Computed values

crystal	symmetry	method	G [GPa]	tensile modulus [GPa]
Te17Se12	P1	r2SCAN+rVV10	6	15
Fe5GaAl4	P4/mmm, #123	r2SCAN	81.4	205